Simulation summary

compound; space group; system; method; remark; result; experiment
KF; #225; (001)-oriented surface, t_film = 13.6 Å; PBE; -; ionization potential 5.98 eV; KF (Fm-3m): ionisation energy = 10.44 eV (photoelectric threshold)
Hf4ZrTi2IrSi8; #6; Na_Hf defect (site 3 of 4), 25% Na-doped; r²SCAN; -; "cell length a 6.795 Å; unit-cell edge length b 3.752 Å; cell parameter along the c axis 10.18 Å; mean dopant–neighbour distance over the 7 closest atoms 2.754 Å; change in average atomic volume 1.199 %"; -
Hf3S4; #12; -; PET-MAD-S 1.6 (machine-learned potential); -; lowest ω_opt(Γ) (< 0 if imaginary) 71.52 cm⁻¹; -
MgBe2As2; #164; V_Be⁰ defect, 45-atom simulation cell, with respect to the elemental phases; PBEsol; -; ΔEf 1.05 eV; -
CoNiGeSi; P21; (001) surface, 13.8 Å film; PBE; -; electron work function 4.48 eV; -
SnGeSSe; #160; -; PET-MAD-S 1.6 (machine-learned potential); doubtful: it relaxed to a cell whose proportions differ from the given one's by over 8%; "Hill-averaged shear modulus GH 16.28 GPa; aggregate Young's modulus Y (VRH) 40.53 GPa; single-crystal elastic constant C11 71.85 GPa; single-crystal elastic constant C12 20.91 GPa; single-crystal elastic constant C13 24.56 GPa; single-crystal elastic constant C33 20.26 GPa"; -
Sn3SiGe2N8; Pm; -; PBEsol; -; effective mass of electrons 0.20 m_0; -
Y2ScIn3Al2N8; Pm; -; PET-MAD-S 1.6 (machine-learned potential); -; formation enthalpy -1.00 eV per atom; -
MoSSe; #187; Mo_S⁰ defect, biaxially strained by +2% in the (0001) plane, cell of 24 atoms; rev-vdW-DF2; -; "M_tot per cell 2 μB; maximum local spin moment 1.667 μB"; -
KPt2S3; #166; V_K⁰ defect, 24-atom simulation cell, with respect to the elemental phases; SevenNet-0 (machine-learned potential); -; ΔEf 1.95 eV; -
Cd4Te3Se; #215; -; HSE06; doubtful: it includes the strain energy of another functional's geometry; enthalpy of mixing ΔH_mix from the F-43m end members CdTe and CdSe 10.97 meV per atom; -
CaMg2I6; -; V_I⁰ defect (next to 3 Mg) in a sheet, calculated in a cell of 27 atoms; HSE06; -; EA 3.08 eV; -
Ni; Fm-3m; (111) surface, 5.9 Å film; revPBE; -; "D(E) averaged from about 0.2 eV below to about 0.2 eV above EF 1.701 states/eV per atom; spin polarization near the Fermi level -81.95 %; maximum local spin moment 0.771 μB"; -
Hf3TiN4; Pm-3m; C substituting for N (next to 4 Hf and 2 Ti), 1 in 16; PBE; -; substitution energy 1.12 eV; -
PtPdSe2S2; #2; -; rev-vdW-DF2; -; "cell length a 5.592 Å; unit-cell edge length b 5.709 Å; cell parameter along the c axis 7.892 Å"; -
NiCoO2; #166; Fe_Co defect, 1-in-7 replacement; PBEsol; -; substitution energy -0.10 eV; -